Calculated properties

[PET-OMat-S (machine-learned potential)] monoclinic Ta2WO8 (Cm): bulk modulus = 185 GPa
[PET-OMat-S (machine-learned potential)] rhombohedral Mn2Sb3 (R-3c): bulk modulus = 51 GPa
[DFT (r2SCAN)] Cu8Al (I4/mmm): bulk modulus = 157 GPa
[hybrid DFT (HSE06)] WC-type vanadium(IV) carbide: bulk modulus = 306 GPa
[DFT-PBEsol] Zr3Zn4Si2 (P-62m): bulk modulus = 130 GPa
[PET-OMAD-S (machine-learned potential)] tetragonal ordered SnPbSe0.5Te1.5 (I4/mmm): bulk modulus = 41 GPa
[DFT-PBEsol] RuNi2AlC (P4/mmm): bulk modulus = 242 GPa
[PET-MAD-S 1.6+D3(BJ) (machine-learned potential)] monoclinic C6At6 (P21/c): bulk modulus = 16 GPa
[EAM (force field)] L11 PtCu (R-3m): bulk modulus = 190 GPa
[DFT-PBEsol] tetragonal Y2AuPt3 (P4mm): bulk modulus = 136 GPa
[hybrid DFT (HSE06)] trigonal Pb3H4Br2 (P-3m1): bulk modulus = 10 GPa
[SevenNet-0 (machine-learned potential)] tetragonal Zr8C4O (P-4m2): bulk modulus = 148 GPa